DFT results

Within DFT (r2SCAN), the (110) surface of cubic Ba2As in Fm-3m, no. 225 (13.6 Å thick layer) is found to have an avg. NN distance rNN of 3.349 angstrom, an extent of the slab's atomic coordinates along the surface normal of 11.18 angstrom and a smallest interatomic separation of 3.330 angstrom.

Within DFT (LDA), the (11-20) surface of trigonal RuCo2Ag in P3m1, no. 156 (7.9 Å thick layer) is found to have a DOS within ~0.2 eV of EF of 1.287 states/eV per atom, a spin polarization near the Fermi level of -23.57 % and a largest local magnetic moment (spin contribution) of 1.843 μ_B.

A neutral B interstitial in Ti2PtSi2 in P4/mbm (30-atom cell, from the pure elements) was studied in DFT (r2SCAN), where its formation enthalpy equals 1.02 eV.

Within r2SCAN+rVV10, a neutral silver vacancy (V_Ag) in hexagonal Mg3Pd2Ag3 in P-62m, no. 189 (vs. pure elements, 24 atoms/cell) is found to have a formation enthalpy of 1.04 eV.

Mg8Pt2Ni in C2/m was studied in MACE-MPA-0 (machine-learned potential), where its minimum optical phonon frequency ω_min at the Γ point (imaginary modes negative) equals 47.53 cm⁻¹.

The (10-11) surface of rhombohedral Ga2Al3 in R-3m, no. 166 (5.0 Å thick layer) was studied in r2SCAN+SOC, where its electron work function equals 3.98 eV.

Within PBEsol+DMFT, orthorhombic Mg3MnN3 in Cmcm, no. 63 is found to have a largest long-lived d-shell local moment in the paramagnetic state of 2.283 μ_B and a highest instantaneous on-site magnetic moment of the d electrons of 2.676 μ_B.

Within DFT-PBEsol, the (100) surface of tetragonal PrCuSb2 in P4/nmm, no. 129 (6.5 Å thick layer) is found to have a calculated band gap Eg of 0.00 eV.

The (100) surface of LaNiGe in P4/nmm (4.2 Å film) was studied in BLYP, where its DOS within ~0.2 eV of EF equals 1.064 states/eV per atom.

Within r2SCAN+SOC, the (101) surface of Hf2PdH2 in I4/mmm (6.1 Å film) is found to have an electron work function of 3.46 eV.

monoclinic ScSbSe3 in P2_1/m, no. 11 was studied in HSE06+D3, where its unit-cell parameter a equals 6.989 angstrom, its b equals 3.880 angstrom, its length of lattice vector c equals 9.802 angstrom, its calculated density equals 5.043 g/cm^3, its avg. NN distance rNN equals 2.669 angstrom and its lattice parameter β (conventional cell) equals 89.81 degrees.

Within hybrid DFT (HSE06), tetragonal Zr2N in I4_1/amd, no. 141 is found to have a DOS within ~0.4 eV of EF of 0.320 states/eV per atom.

A nanosheet of trigonal YHBrI in P-3m1, no. 164 (1 ML) was studied in r2SCAN+rVV10, where its orientationally averaged effective hole mass (harmonic average) equals 2.307 mₑ.

Within DFT (r2SCAN), Cd substituting for Ti in D019 Ti3In in P63/mmc (1 in 18) is found to have a unit-cell parameter a of 5.932 angstrom, a length of lattice vector c of 4.779 angstrom, an average distance from the impurity site to the 12 nearest atoms of 2.975 angstrom and a per-atom volume change ΔV/V0 of 0.903 %.

Within optB88-vdW, a neutral hydrogen interstitial (H_i) in monoclinic HfSeTe in C2/m, no. 12 (vs. pure elements, 36 atoms/cell) (remark: doubtful: it includes the strain energy of another functional's geometry) is found to have a formation enthalpy of 1.08 eV.

The (001) surface of KInS in Cmcm (15.0 Å film) was studied in HISS, where its calculated smallest valence-to-conduction band gap at the same k-point equals 1.198 eV.